DFT results

At the PBE0-D3(BJ)//ωB97X-D3(BJ) level, the gas-phase abstraction Rh(MeCp)(chd) + Cl → Rh(cyclo[C(CH2)CHCHCHCH])(chd) + HCl (chd: 1,3-cyclohexadiene) (remark: the same calculation in ωB97M-V missed its lab check on transition metals' reaction enthalpies) shows an enthalpy change of the reaction at 298 K of -55.3 kJ mol⁻¹.
According to TASK, interstitial H near the interfaces of the HfO2/SiO2/Si(001) structure (interface 1: SiO2/top Si(001) face, depth into amorphous SiO2: 1.3 Å, bonded neighbors: 1 Si (charge +1), 1 Si (charge -1)) (remark: one site in one model; its rebonding leaves an atom further out short of a bond; not converged with the cell's size; the same calculation in HSE06 missed its lab check) has a U_eff (q = 0) of -0.25 eV.